Calculated properties

Q: What does r2SCAN+rVV10 give for Sr4GaSn3 [No. 25]?
A: The formation energy is -0.76 eV/atom.

Q: What does HSE06 give for Cu2MgSiSe2S2 [No. 5]?
A: The formation energy is -0.77 eV/atom.

Q: What does r2SCAN give for CuCoBr4 [No. 82]?
A: The formation energy is -0.51 eV/atom.

Q: What does vdW-DF-cx give for Ta6C3N [No. 146]?
A: The formation energy is -0.77 eV/atom.

Q: What does r2SCAN give for ordered Hg0.25Cd0.75Te [No. 215]?
A: The formation energy is -0.47 eV/atom.

Task: estimate the r2SCAN result for Ca2LaRh [No. 63].
Answer: formation energy -0.41 eV/atom

Q: What does r2SCAN give for Ag3Al [No. 225]?
A: The formation energy is -0.01 eV/atom.

Task: estimate the r2SCAN result for Cu2MnTe3 [No. 43].
Answer: formation energy -0.20 eV/atom

Q: What does r2SCAN+rVV10 give for SrNiPdBi2 [P4/nmm]?
A: The formation energy is -0.49 eV/atom.

Task: estimate the r2SCAN result for Fe5Ge2B [No. 140].
Answer: formation energy -0.01 eV/atom

Task: estimate the r2SCAN result for Zr5As2Te4 [No. 12].
Answer: formation energy -1.17 eV/atom

Q: What does r2SCAN+rVV10 give for LaAu2Bi [No. 194]?
A: The formation energy is -0.79 eV/atom.

Task: estimate the r2SCAN+U result for Ag11V6O26 [No. 2].
Answer: formation energy -1.23 eV/atom

Q: What does r2SCAN give for CeRhAl4Si2 [No. 123]?
A: The formation energy is -0.67 eV/atom.

Q: What does PBE0 give for CaPbO3 [Pnma]?
A: The formation energy is -1.75 eV/atom.

Q: What does r2SCAN+rVV10 give for Fe2Zn [P-3m1]?
A: The formation energy is 0.03 eV/atom.

Task: estimate the revTPSS result for Nb2Co21B6 [No. 225].
Answer: formation energy -0.29 eV/atom

Task: estimate the HSE06 result for CaHf4N6 [No. 63].
Answer: formation energy -1.70 eV/atom

Task: estimate the r2SCAN+rVV10 result for BaCeN2 [No. 194].
Answer: formation energy -1.34 eV/atom

Task: estimate the r2SCAN result for Sc4TiNi5 [No. 123].
Answer: formation energy -0.44 eV/atom

Q: What does r2SCAN+rVV10 give for 2H-SnS2 [P-3m1]?
A: The formation energy is -0.52 eV/atom.
In experiments on SnS2 (P-3m1), the formation enthalpy is -36.7 kcal/mol, or -0.53 eV/atom (berndtite).

Q: What does r2SCAN+U give for Cu2MoO4 [No. 70]?
A: The formation energy is -1.29 eV/atom.

Task: estimate the r2SCAN result for CsHgTl [No. 62].
Answer: formation energy -0.21 eV/atom

Q: What does r2SCAN give for DyMg5Bi4 [P-3m1]?
A: The formation energy is -0.42 eV/atom.